Compound, Space group, System, Method, Average DOS within approximately ±0.4 eV of the Fermi level [states/eV per atom], Highest spin magnetic moment among all atomic sites [Bohr magnetons]
Ag2GaMn, P4/mmm, in the unit cell of MnCu2Ga, PBEsol, 0.372, 2.740